gas-phase reaction Ge(hmds)2 + HF → GeF(hmds) + SiMe3(NHSiMe3), hmds: bis(trimethylsilyl)amido / transition-state theory on PBE0-D3(BJ) (remark: not checked against measurements; the reactants first form a complex; the barrier from the reactants' complex may be much higher) / log10(k′/s⁻¹), with k′ the pseudo-first-order rate constant at 100 Pa co-reactant and 200 °C 4.0 / log10(k′/s⁻¹), with k′ the pseudo-first-order rate constant at 100 Pa co-reactant and 300 °C 3.7 / log10(k′/s⁻¹), with k′ the pseudo-first-order rate constant at 100 Pa co-reactant and 400 °C 3.5
gas-phase reaction TiI4 + H2O → TiI3(OH) + HI / transition-state theory on ωB97M-V//PBE0-D3(BJ) (remark: not checked against measurements; the barrier from the reactants' complex may be much higher) / log10(k′/s⁻¹), with k′ the pseudo-first-order rate constant at 100 Pa co-reactant and 200 °C -1.1 / log10(k′/s⁻¹), with k′ the pseudo-first-order rate constant at 100 Pa co-reactant and 300 °C -0.3 / log10(k′/s⁻¹), with k′ the pseudo-first-order rate constant at 100 Pa co-reactant and 400 °C 0.4
gas-phase reaction Zn(OtBu)2 + H2O → Zn(OH)(OtBu) + tBuOH / transition-state theory on ωB97M(2)//PBE0-D3(BJ) (remark: not checked against measurements; the saddle lies below the separated products; the reactants first form a complex; the barrier from the reactants' complex may be much higher) / log10(k′/s⁻¹), with k′ the pseudo-first-order rate constant at 100 Pa co-reactant and 200 °C 3.8 / log10(k′/s⁻¹), with k′ the pseudo-first-order rate constant at 100 Pa co-reactant and 300 °C 3.5 / log10(k′/s⁻¹), with k′ the pseudo-first-order rate constant at 100 Pa co-reactant and 400 °C 3.2
the gas-phase reaction As(OEt)3 + H2O → As(OH)(OEt)2 + EtOH / transition-state theory on PBE0-D3(BJ)//ωB97M-V (remark: not checked against measurements; the barrier from the reactants' complex may be much higher) / log10(k′/s⁻¹), with k′ the pseudo-first-order rate constant at 100 Pa co-reactant and 200 °C -9.0 / log10(k′/s⁻¹), with k′ the pseudo-first-order rate constant at 100 Pa co-reactant and 300 °C -7.1 / log10(k′/s⁻¹), with k′ the pseudo-first-order rate constant at 100 Pa co-reactant and 400 °C -5.8
the gas-phase reaction TiCp2Me2 + HF → TiCp2MeF + CH4 / transition-state theory on ωB97M(2)//PBE0-D3(BJ) (remark: not checked against measurements; the barrier from the reactants' complex may be much higher) / log10(k′/s⁻¹), with k′ the pseudo-first-order rate constant at 100 Pa co-reactant and 200 °C -0.7 / log10(k′/s⁻¹), with k′ the pseudo-first-order rate constant at 100 Pa co-reactant and 300 °C -0.1 / log10(k′/s⁻¹), with k′ the pseudo-first-order rate constant at 100 Pa co-reactant and 400 °C 0.3
the gas-phase reaction SnMe(NMe2)3 + H2O → SnMe(NMe2)2(OH) + HNMe2 / transition-state theory on ωB97M(2)//PBE0-D3(BJ) (remark: not checked against measurements; the barrier from the reactants' complex may be much higher) / log10(k′/s⁻¹), with k′ the pseudo-first-order rate constant at 100 Pa co-reactant and 200 °C 1.5 / log10(k′/s⁻¹), with k′ the pseudo-first-order rate constant at 100 Pa co-reactant and 300 °C 1.6 / log10(k′/s⁻¹), with k′ the pseudo-first-order rate constant at 100 Pa co-reactant and 400 °C 1.8
the gas-phase reaction Ru(Me-amd)2(CO)2 + NH3 → Ru(NH2)(Me-amd)(CO)2 + HMe-amd, Me-amd: N,N'-dimethylacetamidinato / transition-state theory on CCSD(T)//PBE0-D3(BJ) (remark: not checked against measurements; the saddle lies below the separated products; the reactants first form a complex; the barrier from the reactants' complex may be much higher) / log10(k′/s⁻¹), with k′ the pseudo-first-order rate constant at 100 Pa co-reactant and 200 °C -4.9 / log10(k′/s⁻¹), with k′ the pseudo-first-order rate constant at 100 Pa co-reactant and 300 °C -2.3 / log10(k′/s⁻¹), with k′ the pseudo-first-order rate constant at 100 Pa co-reactant and 400 °C -0.5
the gas-phase reaction Ir(acac)(cod) + H2 → IrH(cod) + Hacac, acac: acetylacetonato, cod: 1,5-cyclooctadiene / transition-state theory on r2SCAN-D4//ωB97M-V (remark: not checked against measurements; the saddle lies below the separated products; oxidative addition wasn't searched) / log10(k′/s⁻¹), with k′ the pseudo-first-order rate constant at 100 Pa co-reactant and 200 °C -9.8 / log10(k′/s⁻¹), with k′ the pseudo-first-order rate constant at 100 Pa co-reactant and 300 °C -6.1 / log10(k′/s⁻¹), with k′ the pseudo-first-order rate constant at 100 Pa co-reactant and 400 °C -3.5
gas-phase reaction ZnEt2 + NH3 → ZnEt(NH2) + C2H6 / transition-state theory on ωB97M-V//PBE0-D3(BJ) (remark: not checked against measurements; the barrier from the reactants' complex may be much higher) / log10(k′/s⁻¹), with k′ the pseudo-first-order rate constant at 100 Pa co-reactant and 200 °C -9.4 / log10(k′/s⁻¹), with k′ the pseudo-first-order rate constant at 100 Pa co-reactant and 300 °C -7.3 / log10(k′/s⁻¹), with k′ the pseudo-first-order rate constant at 100 Pa co-reactant and 400 °C -5.8
gas-phase reaction GaEt3 + H2S → GaEt2(SH) + C2H6 / transition-state theory on CCSD(T)//PBE0-D3(BJ) (remark: not checked against measurements; the barrier from the reactants' complex may be much higher) / log10(k′/s⁻¹), with k′ the pseudo-first-order rate constant at 100 Pa co-reactant and 200 °C -2.6 / log10(k′/s⁻¹), with k′ the pseudo-first-order rate constant at 100 Pa co-reactant and 300 °C -1.7 / log10(k′/s⁻¹), with k′ the pseudo-first-order rate constant at 100 Pa co-reactant and 400 °C -1.0
gas-phase reaction TiCp2Cl2 + H2O → TiCp2Cl(OH) + HCl / transition-state theory on ωB97M(2)//PBE0-D3(BJ) (remark: not checked against measurements; the barrier from the reactants' complex may be much higher) / log10(k′/s⁻¹), with k′ the pseudo-first-order rate constant at 100 Pa co-reactant and 200 °C -8.4 / log10(k′/s⁻¹), with k′ the pseudo-first-order rate constant at 100 Pa co-reactant and 300 °C -6.6 / log10(k′/s⁻¹), with k′ the pseudo-first-order rate constant at 100 Pa co-reactant and 400 °C -5.4
the gas-phase reaction SiMe3(NHSiMe3) + NH3 → SiMe2(NH2)(NHSiMe3) + CH4 / transition-state theory on r2SCAN-D4//PBE0-D3(BJ) (remark: not checked against measurements; the barrier from the reactants' complex may be much higher) / log10(k′/s⁻¹), with k′ the pseudo-first-order rate constant at 100 Pa co-reactant and 200 °C -19.4 / log10(k′/s⁻¹), with k′ the pseudo-first-order rate constant at 100 Pa co-reactant and 300 °C -15.7 / log10(k′/s⁻¹), with k′ the pseudo-first-order rate constant at 100 Pa co-reactant and 400 °C -13.0